Simulation summary

| Crystal | System | Theory | Remark | Activation barrier from the separately adsorbed reactants [eV] |
|---|---|---|---|---|
| the reaction cyclo[CCCH2CH2CHCHCH2CH2]* + O* → cyclo[CCCH2CH2CHCHCH2CH]* + OH* on Ru(0001) | - | RPBE//rev-vdW-DF2 | - | 1.57 |
| step CpTiCl3 + AlCl2 → CpTiCl2 + AlCl3 with all species adsorbed on the Al-terminated Al3Ti(110) facet | - | RPBE//rev-vdW-DF2 | the path may rise further; only an estimate, as no saddle converged | 0.35 |
| the reaction MoCl4* + AlH2* → AlH2Cl* + MoCl3* on Mo(110) | - | rev-vdW-DF2 | this method missed its lab check; only an estimate, as no saddle converged | 0.68 |
| CH2CH(CH2)O + O → CH2CH(CH)O + OH reaction with all species adsorbed on Rh(211) | - | RPBE//rev-vdW-DF2 | - | 1.35 |
| reaction Al(CH3)2* + CuI* → Al(CH3)2I* + Cu* on the Al-terminated θ-CuAl2(001) surface | - | optB88-vdW//rev-vdW-DF2 | the same calculation in rev-vdW-DF2 missed its lab check | 0.61 |
| reaction H2O* + Cl* → HCl* + OH* on Mo/Si-terminated tetragonal MoSi2(110) | - | optB88-vdW//rev-vdW-DF2 | the same calculation in rev-vdW-DF2 missed its lab check | 0.92 |
| elementary step *Co(tmeda)Cl2 + *AlH2 → *Co(tmeda)Cl + *AlH2Cl on CoAl(110) (Al/Co-terminated) | tmeda: tetramethylethylenediamine | RPBE//rev-vdW-DF2 | may include the slab's own magnetism; only an estimate, as no saddle converged; further bonds break past the saddle | 0.74 |
| reaction NH2* + O* → NH* + OH* on Ni/Si-terminated NiSi(010) (axes b < a < c) | - | rev-vdW-DF2 | this method missed its lab check | 1.03 |
| surface reaction RhCl(CO)2(ads) + SiCl3(ads) → Rh(CO)2(ads) + SiCl4(ads) on the Si-terminated (011) surface of MnP-type RhSi (lattice parameters b < a < c) | - | rev-vdW-DF2 | this method missed its lab check; the path may rise further; only an estimate, as no saddle converged; the top lies below the separated reactants or products | 0.56 |
| reaction SiH4* + Cl* → SiH3* + HCl* on Co/Si-terminated CoSi(100) precovered with 8.5 Cl per nm² | 1.17 nm² cell | optB88-vdW//rev-vdW-DF2 | the same calculation in rev-vdW-DF2 missed its lab check on clean surfaces' barriers; the surface itself rearranges; the layer rearranges into a higher form than its reference, and a lower one may exist; the barrier may be too high, as the path starts above the reactants' lowest state | 2.30 |
| CH3N(C)CH2CNCH3 + O → CH3N(C)CH2CNCH2 + OH reaction with all species adsorbed on Ni(111) | - | optB88-vdW//rev-vdW-DF2 | the same calculation in rev-vdW-DF2 missed its lab check | 1.21 |
| the reaction SiBr* + H* → HBr* + Si* on Si-terminated C49-TiSi2(021) (axes a < c < b) | - | r2SCAN+rVV10//rev-vdW-DF2 | the same calculation in rev-vdW-DF2 missed its lab check | 1.78 |